crystal & symmetry & theory & largest atomic moment [μB] & magnetisation [T] & lead of parallel spins over the best other order [meV per magnetic atom] \\
\hline
Eu$_2$PO$_3$N & C2/m, no. 12 & r2SCAN+rVV10 & 6.73 & 1.76 & 9 \\